First-principles data

PBEsol predicts that the (0001) surface plane of cobalt titanium trioxide (CoTiO3) (R-3) (18.4-Å-thick slab) has a work function of 4.8 eV.